First-principles data

Within r2SCAN+rVV10, a C atom (bonded to 3 H and C; one of 2 alike) of intact adsorbed tricarbonyl(2,3-dimethylbutadiene)ruthenium on clean Mo(110) surface (coverage 0.89 × 10¹⁴ cm⁻²) (remark: at best metastable, as a reacted form is lower) is found to have a length of the C–H bond of 1.09 Å, an internuclear distance of the carbon-carbon bond of 1.50 Å and a height above the topmost non-hydrogen atom of the adsorbate-free surface of 4.6 Å.
A C atom (in C2H4O; bonded to 3 H and C) of reacted MeCHO (turned into C2H5O2 (with OH from the slab, on Si)) on α-cristobalite SiO2(101) with 4.9 single silanols per nm² (coverage 0.61 per nm²) was studied in r2SCAN+rVV10 (remark: other products may be lower), where its length of the C–H bond equals 1.09 Å, its internuclear distance of the carbon-carbon bond equals 1.51 Å and its height above the topmost non-hydrogen atom of the adsorbate-free surface equals 1.7 Å.
A C atom (bonded to H and 2 C; C-C 1.38 to 1.41 Å; the lower in binding energy of 2 such) of gaseous benzotriazole (isolated gas-phase molecule) was studied in r2SCAN+rVV10, where its length of the C–H bond equals 1.08 Å.
Within r2SCAN+rVV10, a C atom (bonded to 3 H and C) of intact adsorbed EtSH on amorphous Al2O3 with 7.2 OH groups/nm² (coverage 0.90 × 10¹⁴ cm⁻²) (remark: one small patch, and a learned potential made the glass; the surface is metastable, as it has a lower form) is found to have a length of the C–H bond of 1.09 Å, an internuclear distance of the carbon-carbon bond of 1.51 Å and a height above the topmost non-hydrogen atom of the adsorbate-free surface of 0.9 Å.
Within r2SCAN+rVV10, a C atom (bonded to 3 H and S) of intact adsorbed MeSH on Ru(0001), with a quarter layer of O in hcp hollows (2×2) (coverage 0.99 per nm²) is found to have a length of the C–H bond of 1.09 Å, a length of the C–S bond of 1.82 Å and a height above the topmost non-hydrogen atom of the adsorbate-free surface of 2.2 Å.
Within r2SCAN+rVV10, a C atom (in CHO2; bonded to H and 2 O) of reacted HCOOH (split into CHO2 (on In and Zn) and H (on O)) on clean amorphous InGaZnO4 surface (coverage 0.86 × 10¹⁴ cm⁻²) (remark: one small patch, and a learned potential made the glass; other products may be lower) is found to have a length of the C–H bond of 1.10 Å, a shortest C–O bond of 1.25 Å, a d_max(C–O) of 1.26 Å and a height above the topmost non-hydrogen atom of the adsorbate-free surface of 0.7 Å.
Within r2SCAN+rVV10, a C atom (bonded to 3 H and C; one of 6 alike) of gaseous triisopropoxooxovanadium (VO(OiPr)3) (isolated gas-phase molecule) is found to have a length of the C–H bond of 1.09 Å and an internuclear distance of the carbon-carbon bond of 1.52 Å.
Within r2SCAN+rVV10, a C atom (bonded to H, 2 C and Y; C-C 1.41 to 1.42 Å, C-Y 2.65 Å; one of 6 alike) of gaseous tris(ethylcyclopentadienyl)yttrium (Y(EtCp)3) (isolated gas-phase molecule) is found to have a length of the C–H bond of 1.08 Å.
A C atom (in C9H17N2O3Zr; bonded to H, 2 C and Zr; C-C 1.39 to 1.41 Å, C-Zr 2.55 Å) of the adsorbed product of the step O-Zr(C5H5)(NMe2)2* + O3 → O-Zr(NMe2)2(C5H5O3)* (earlier: ZrCp(NMe2)3 binds at O-H and loses NMe2 as HNMe2) on hydroxylated m-ZrO2(-111) slab with 4.5 bridge-bonded OH per nm² of surface (coverage 0.75 × 10¹⁴ cm⁻²) was studied in r2SCAN+rVV10 (remark: the product may have lower forms), where its length of the C–H bond equals 1.09 Å and its height above the topmost non-hydrogen atom of the adsorbate-free surface equals 3.6 Å.
Within r2SCAN+rVV10, a C atom (bonded to 3 H and C) of intact adsorbed EtSH on clean W(110) surface (coverage 0.88 × 10¹⁴ cm⁻²) (remark: at best metastable, as a reacted form is lower) is found to have a length of the C–H bond of 1.09 Å, an internuclear distance of the carbon-carbon bond of 1.51 Å and a height above the topmost non-hydrogen atom of the adsorbate-free surface of 4.0 Å.
A C atom (bonded to H and 2 C; one of 5 alike) of intact adsorbed aniline on fluorinated monoclinic HfO2(-111), with 18.3 F per nm² (coverage 0.76 per nm²) was studied in r2SCAN+rVV10 (remark: the surface is metastable, as it has a lower form; a bond of the surface opens), where its length of the C–H bond equals 1.08 Å, its internuclear distance of the carbon-carbon bond equals 1.39 Å and its height above the topmost non-hydrogen atom of the adsorbate-free surface equals 1.4 Å.
Within r2SCAN+rVV10, a C atom (bonded to 3 H and N; one of 4 alike) of intact adsorbed Hf(NEtMe)4 on CoSi2(111) without adsorbates, its outer trilayer consisting of one Co plane between two Si planes (coverage 0.91 × 10¹⁴ cm⁻²) is found to have a length of the C–H bond of 1.09 Å, a length of the C–N bond of 1.48 Å and a height above the topmost non-hydrogen atom of the adsorbate-free surface of 2.5 Å.
Within r2SCAN+rVV10, a C atom (in C3H9Si; bonded to 3 H and Si; one of 3 alike) of reacted SiMe3Cl (split into C3H9Si (on Si) and Cl (on Si)) on bare, unpassivated NiSi(010) (space group No. 62, Pnma setting, b shortest) (coverage 0.89 × 10¹⁴ cm⁻²) (remark: the thin slab distorts; the surface is metastable, as it has a lower form; other products may be lower) is found to have a length of the C–H bond of 1.09 Å, a length of the C–Si bond of 1.87 Å and a height above the topmost non-hydrogen atom of the adsorbate-free surface of 3.0 Å.
A C atom (bonded to H, 2 C and Hf; one of 10 alike) of gaseous dichlorobis(cyclopentadienyl)hafnium (HfCp2Cl2) (isolated gas-phase molecule) was studied in r2SCAN+rVV10, where its length of the C–H bond equals 1.08 Å, its shortest C–C bond length equals 1.41 Å, its largest bond length d(C–C) equals 1.42 Å and its length of the C–Hf bond equals 2.51 Å.
Within r2SCAN+rVV10, a C atom (in C2H5S; bonded to 2 H, C and S) of reacted EtSH (split into C2H5S (on Si) and H (on Si)) on pristine p(2×2)-reconstructed Si(100) with buckled dimers (coverage 0.85 × 10¹⁴ cm⁻²) (remark: other products may be lower) is found to have a length of the C–H bond of 1.09 Å, an internuclear distance of the carbon-carbon bond of 1.52 Å, a length of the C–S bond of 1.84 Å and a height above the topmost non-hydrogen atom of the adsorbate-free surface of 2.3 Å.
A C atom (in C9H15Pt; bonded to H, 2 C and Pt; one of 3 alike) of the adsorbed product of the step Pt(MeCp)Me3 → C9H15Pt* + H* (Pt(MeCp)Me3 dissociates at a C-H bond of the ring's methyl) on (2×2) phase of fcc-site O on Ir(111) at 1/4 ML coverage (coverage 0.98 × 10¹⁴ cm⁻²) was studied in r2SCAN+rVV10 (remark: the product may have lower forms), where its length of the C–H bond equals 1.08 Å, its shortest C–C bond length equals 1.39 Å, its largest bond length d(C–C) equals 1.44 Å, its length of the C–Pt bond equals 2.34 Å and its height above the topmost non-hydrogen atom of the adsorbate-free surface equals 2.4 Å.